## Ge6Se5Te in C2/m, external pressure of 2 GPa
PBEsol results
calculated energy band gap: 0.00 eV

## BaHfAs2O8 in P-3m1, on the lattice of BaHfV2O8
DD-r2SCANH results
calculated energy band gap: 6.92 eV

## 4H-ZnS in P63mc, ε_[1-100] = -1%, uniaxial
HSE06 results
calculated energy band gap: 3.28 eV
experiment: unstrained ZnS (4H, P63mc): band gap 3.85 eV

## C4H4I2CdN2 in C2/c
MVS results
calculated energy band gap: 2.21 eV